{"compound": "YAu3Ga2", "space_group": "P-1", "system": "neutral antisite Y on the Au sublattice (next to 3 Au, 5 Ga and 2 Y), 24-atom cell", "method": "DFT (PBEsol)", "mean outward shift of the defect site's first shell of neighbours [Å]": 0.090, "largest shift of a host atom [Å]": 0.988}